Calculated properties

Crystal & Symmetry & Case & Theory & Average distance between the defect Mg atom and 4 neighboring C atoms [angstrom] \\
\hline
4H-carborundum & P63mc, hexagonal & pair made of a substitutional Mg impurity at the Si site and a substitutional vanadium impurity at the Si site, polytype 4H, total charge Q = +1, local symmetry Cs & RPBE at r2SCAN's lattice & 2.112 \\